{"compound": "substrate-free Hf0.5Zr0.5O2 film with a thickness of 4 cation layers, cut parallel to the (101) plane of the polar Pca21 crystal", "system": "c as the polar axis, Hf layers alternating with Zr layers, 37 Å² surface cell with 1 H⁺ bound to the negative side and 1 OH⁻ to the positive side", "method": "one-shot HSE06 on r2SCAN+rVV10 orbitals and geometries", "remark": "not checked against measurements", "surface energy (mean of both faces, relative to the crystal and free H2O at 0 K) [J/m2]": 1.17, "energy relative to the bulk monoclinic (P21/c) phase and free H2O at 0 K [meV per cation]": 736.7, "energy of the crystal that it was cut from relative to the bulk monoclinic (P21/c) phase [meV per cation]": 66.1, "energy change from the bare film (per pair of charges put on the faces, taking up H2O, negative if favorable) [eV]": -2.429}
{"compound": "a free-standing (110) film of 16 cation layers cut from monoclinic (P21/c) HfO2", "system": "bare", "method": "r2SCAN on r2SCAN+rVV10 geometries", "remark": "not checked against measurements", "surface energy (mean of both faces) [J/m2]": 1.66, "energy relative to the bulk monoclinic (P21/c) phase [meV per cation]": 245.8, "magnitude of the difference between its faces' vacuum levels [eV]": 0.00}